Computed values

Calculations on monoclinic AuLiI4 (#14) with PBE+D3(BJ) yield an electron band mass of 0.61 m_0.
Calculations on SiC3O8 (C2) with r2SCAN yield an electron band mass of 3.26 m_0.
Calculations on Ge4SSe3 (Pm) with r²SCAN+rVV10 yield an electron band mass of 0.27 m_0.
Calculations on orthorhombic ZnBe2F6 (#21) with PBEsol yield an electron band mass of 0.79 m_0.
With PBE+rVV10L, we obtain for monoclinic Ga2In2SSe3 (#8) an electron band mass of 0.11 m_0.
Calculations on monoclinic GeP (#12) with LDA (remark: doubtful) yield an electron band mass of 0.25 m_0.
With PBE+D3(BJ), we obtain for tetragonal Li3Na5F8 (#139) an electron band mass of 0.64 m_0.
With PBE+D3(BJ), we obtain for tetragonal PbSn2MgO4 (#107) an electron band mass of 0.36 m_0.